DFT results

compound & case & method & remark & ΔE_ads of the pre-reaction complex (negative when bound) [eV] & reaction energy from separated reactants to separated products [eV] & reaction energy ΔEr before product desorption, referenced to the separated reactants [eV] & volatile by-product desorption energy [eV] \\
\hline
hydroxylated α-cristobalite SiO2(101) (single silanols, 4.9 OH/nm²) & reaction O-SnMe3* + NH3 → O-SnMe2(NH2)* + CH4 (co-reactant's ligand exchange; following O-H* + SnMe4 → O-SnMe3* + CH4; the grafted Sn is bonded to one O of the surface), 1.63 nm² surface cell & r²SCAN+rVV10 & not checked against measurements & -0.69 & -0.61 & -0.75 & 0.14 \\